First-principles data

Crystal  Case  Functional  Remark  Result
InGaZnO4 in the amorphous state  Ga atom (bonded to 6 O; 3.05 Å from the defect) at interstitial H (charge -1; as H on metal; nearest metals In at 1.8 Å, In at 1.8 Å, Ga at 2.7 Å, Ga at 3.1 Å and In at 3.2 Å)  HSE06 on r2SCAN geometries  such values missed their lab check; a learned potential made the glass; usually not the lowest form at this charge  ⁷¹Ga QCC (C_Q) -18.5 MHz
amorphous Ga2O3  Ga atom (bonded to 4 O; 3.80 Å from the defect) at interstitial H (charge -1; as H on metal; nearest metals Ga at 1.7 Å, Ga at 1.8 Å, Ga at 2.6 Å, Ga at 3.2 Å and Ga at 3.4 Å)  DFT-r2SCAN  such values missed their lab check; a learned potential made the glass; usually not the lowest form at this charge  ⁷¹Ga QCC (C_Q) -20.0 MHz; EFG tensor asymmetry 0.28
amorphous In-Ga-Zn oxide (In:Ga:Zn = 2:2:1)  Ga atom (bonded to 5 O at 1.88 to 2.31 Å), defect-free, quenched sample 6  HSE06 on r2SCAN geometries  such values missed their lab check; a learned potential made the glass  ⁷¹Ga QCC (C_Q) -10.5 MHz
amorphous In-Ga-Zn oxide (In:Ga:Zn = 1:3:2)  Ga atom (bonded to 4 O; 3.30 Å from the defect) at an O vacancy holding one H (charge -1; as H on metal; the missing O was bonded to 3 Ga; nearest metals Ga at 1.4 Å, In at 2.1 Å, Zn at 2.4 Å, Ga at 3.3 Å and Ga at 3.4 Å)  LAK on r2SCAN geometries  such values missed their lab check; a learned potential made the glass; metals trap two of the electrons, and in HSE06 such forms are almost never as stable as charge +1  ⁷¹Ga QCC (C_Q) -13.5 MHz
a-InGaO (In:Ga = 1:1)  Ga atom (bonded to 4 O; 3.72 Å from the defect) at an O vacancy (charge +2; the missing O was bonded to 2 In and 1 Ga; nearest metals In at 2.2 Å, In at 2.4 Å, Ga at 2.8 Å, Ga at 3.1 Å and Ga at 3.4 Å)  HSE06 on r2SCAN geometries  such values missed their lab check; a learned potential made the glass; includes a lasting rearrangement of the glass  ⁷¹Ga QCC (C_Q) 19.5 MHz